Compound  Space group  Theory  Energy separation between the two highest valence bands [eV]
Na3NdTm2Se6  C2/m  r2SCAN+rVV10  0.00
ordered Hf$_{0.75}$Ti$_{0.25}$O$_2$  P$\bar{1}$  DFT (r2SCAN)  0.06
Na3PtIn3O8  R-3m  DFT (r2SCAN)  0.00
RbBrO4  Pnma  DFT (r2SCAN)  0.00
K$_2$NaPaTe$_4$  P2/m  r2SCAN+rVV10  0.03
Rb$_4$BaSi$_3$O$_9$  Ama2  DFT (r2SCAN)  0.00
hafnium(IV) oxide (HfO$_2$)  C2/m  DFT (r2SCAN)  0.01
RbLiZnPo$_2$  I$\bar{4}$m2  r2SCAN+rVV10  0.00
PtBr$_2$Cl$_2$  Cmmm  r2SCAN+rVV10  0.02
BaAlGeH  P3m1  DFT (r2SCAN)  0.00
potassium aluminium tetrafluoride (KAlF$_4$)  P2$_1$/m  DFT (r2SCAN)  0.00
La$_2$Be$_2$SiO$_7$  P$\bar{4}$2$_1$m  DFT (r2SCAN)  0.17